SiO2 on Si0.75Ge0.25(001) strained to Si, Si dangling bond (backed by two Si and one Ge, a centre of the Pb family) near the interface, 0.9 Å into the Si0.75Ge0.25 from interface 1, total charge -1, reaction: Si-H → bare Si + H in a nearby bond
functional: HSE
remark: one path at one site in one model; the bonds that change differ from those named; the products have a lower arrangement; this method missed its lab check
energy of the final state relative to the neutral passivated site alone and an electron at the conduction edge of Si0.75Ge0.25: 2.65 eV